Simulation summary

BaYPd2 (P4/mmm) by r2SCAN -> shear modulus 21.8 GPa, Young's modulus 58.0 GPa, Poisson ratio 0.33, density 7.31 g/cm³, hydrostatic bulk modulus 56.8 GPa, universal anisotropy index 0.56
CoTmSi2 (Cmcm) by r2SCAN -> shear modulus 63.4 GPa, Young's modulus 165 GPa, Poisson ratio 0.30, density 7.56 g/cm³, hydrostatic bulk modulus 137 GPa, universal anisotropy index 0.22
AlRh6Ti (P4/mmm) by r2SCAN -> shear modulus 115 GPa, Young's modulus 300 GPa, Poisson ratio 0.30, density 10.4 g/cm³, hydrostatic bulk modulus 247 GPa, universal anisotropy index 1.1
In5Ni2Sc4 (P2/m) by r2SCAN -> shear modulus 44.4 GPa, Young's modulus 112 GPa, Poisson ratio 0.26, density 6.48 g/cm³, hydrostatic bulk modulus 78.4 GPa, universal anisotropy index 0.25
SrPd4CuIn2 (R-3m) by r2SCAN -> shear modulus 14.0 GPa, Young's modulus 39.5 GPa, Poisson ratio 0.41, density 8.62 g/cm³, hydrostatic bulk modulus 70.0 GPa, universal anisotropy index 13
InScMnBr6 (P312) by r2SCAN+U+rVV10 -> shear modulus 7.5 GPa, Young's modulus 20.0 GPa, Poisson ratio 0.33, density 4.02 g/cm³, hydrostatic bulk modulus 17.5 GPa, universal anisotropy index 2.7
In2AgS4 (Fd-3m) by r2SCAN -> shear modulus 10.1 GPa, Young's modulus 29.0 GPa, Poisson ratio 0.43, density 4.89 g/cm³, hydrostatic bulk modulus 70.7 GPa, universal anisotropy index 1.7
Ga3Cu7La2 (P2/m) by r2SCAN -> shear modulus 46.2 GPa, Young's modulus 121 GPa, Poisson ratio 0.31, density 7.88 g/cm³, hydrostatic bulk modulus 104 GPa, universal anisotropy index 0.17